Compound & System & Functional & Ta 5d contribution to the orbital from which the electron is removed in vertical ionisation [%] & Ta 6s contribution to the orbital from which the electron is removed in vertical ionisation [%] & √⟨r²⟩ of the orbital emptied upon vertical ionization [Å] \\
\hline
gaseous Ta(NMe2)3 & name: tris(dimethylamido)tantalum & ωB97M-V//ωB97X-D3(BJ) & 64 & 32 & 1.7 \\
gaseous Ta(NtBu)(NMe2)2 & name: (tert-butylimido)bis(dimethylamido)tantalum & ωB97M-V//ωB97X-D3(BJ) & 67 & 30 & 1.6 \\